DFT results

ordered Hf0.5Zr0.5O2 (I41/a, no. 88) was studied in DFT (PBEsol) (remark: doubtful), where its hole mass (harmonic mean over directions) equals 1.637 m_e.

Within mBJ, lithium metathioborate (R3m, no. 160) is found to have a hole mass (harmonic mean over directions) of 0.938 m_e.

ordered Ge0.25Si0.75O2 (Cmmm, no. 65) (+3% isotropic strain within the (001) plane) was studied in DFT (PBEsol), where its hole mass (harmonic mean over directions) equals 1.361 m_e and its mean in-plane stress, positive in tension equals 11.62 GPa.

Within TPSS, ordered Ba0.5Sr0.5ZrO3 (P4/mmm, no. 123) (remark: doubtful) is found to have a hole mass (harmonic mean over directions) of 1.252 m_e.

ordered Sc0.5Al0.5N (P4/mmm, no. 123) (biaxially strained by +1.6% in the (110) plane, cell otherwise fixed) was studied in DFT (PBEsol), where its hole mass (harmonic mean over directions) equals 0.272 m_e, its energy relative to the unstrained cell equals 7.947 meV/atom and its mean in-plane stress, positive in tension equals 7.915 GPa.

A two-dimensional crystal of LaYGeI2 (+1.5% in-plane biaxial strain) was studied in DFT (PBE), where its hole mass (harmonic mean over directions) equals 0.506 m_e, its energy relative to the unstrained cell equals 3.293 meV/atom and its mean in-plane stress, positive in tension equals 1.079 N/m.

KSn4P3O12 (R3c) (+2.4% biaxial strain in the (0001) plane) was studied in revTPSS (remark: doubtful: the cells may differ in a second way, such as a distortion that only some of them made, so their differences needn't come from the stated change), where its hole mass (harmonic mean over directions) equals 2.304 m_e.

Within GLLB-SC, pyrite-type RuS2 (Pa-3) (at 9 GPa) (remark: doubtful) is found to have a hole mass (harmonic mean over directions) of 1.052 m_e.

Within WC, AlGa3P4 (P-43m) (-1.2% biaxial strain in the (001) plane) is found to have a hole mass (harmonic mean over directions) of 0.244 m_e.

Within DFT (PBEsol), mercuric sulfate (F-43m, no. 216) (remark: doubtful) is found to have a hole mass (harmonic mean over directions) of 6.505 m_e.

LiC (Immm) (+3% biaxial strain in the (010) plane, other dimensions held) was studied in DFT (PBE), where its hole mass (harmonic mean over directions) equals 1.838 m_e, its energy relative to the unstrained cell equals 5.753 meV/atom and its mean in-plane stress, positive in tension equals 2.494 GPa.

ordered Ga0.5Al0.5N (P3m1, no. 156) was studied in DFT (r2SCAN), where its hole mass (harmonic mean over directions) equals 0.697 m_e.